| Crystal | Space group | Case | Theory | Result | experimental value |
|---|---|---|---|---|---|
| rhombohedral BiI3 | R-3 | - | r2SCAN+rVV10 | total magnetic moment per atom 0.0 μB per atom | - |
| (0001)-oriented Ti2SeS3 surface | P-3m1 | - | r2SCAN+rVV10 | E_surf 0.2 J m⁻² | - |
| SiC | P-3m1 | - | DFT-r2SCAN | E_form -0.2 eV/atom | SiC (cubic, F-43m): formation enthalpy -66.9 kJ/mol, or -0.347 eV/atom (298 K) |
| Fe3Co2NiSi2 | P-4m2 | - | DFT-r2SCAN | bulk modulus 210 GPa | - |
| BaBi2O4 | C2/c | - | Meep, on r2SCAN+rVV10 with the gap of HSE06 | wire-grid polarizer extinction ratio at 193 nm 37.7 dB; 193 nm transmittance as a wire-grid polarizer 29 % | - |
| wurtzite-derived orthorhombic ZnSnN2 | Pna2_1 | temperature: 300 | r2SCAN+rVV10 | r2SCAN Boltzmann-transport lattice thermal conductivity κ_l along the best-conducting direction at room temperature 49.43 W/m·K; κ_L (avg., isotopically pure, 300 K, r2SCAN-BTE) 56.81 W/m·K; 4ph scattering rate Γ_4ph normalised by the total rate for heat-carrying modes at room temperature (BTE with r2SCAN force constants) 5.6 %; phonon mean free path at which the normalized cumulative κ_L reaches 0.5 (BTE with r2SCAN, T = 300 K) 273.4 nm; phononic thermal conductivity κ_ph parallel to the crystallographic a axis at room temperature from the BTE at the r2SCAN level 47.23 W/m·K; component of the lattice thermal conductivity tensor along b at room temperature (DFT-r2SCAN, BTE) 47.70 W/m·K | - |
| K2CuO2 (potassium copper oxide) | Immm | - | r2SCAN+U | modulus of elasticity in shear 28 GPa; Young's modulus (Y) 72 GPa | - |
| Cr2MoO6 | P42/mnm | - | r2SCAN+U, with HSE06's ε∞ | ε(0) 22 | - |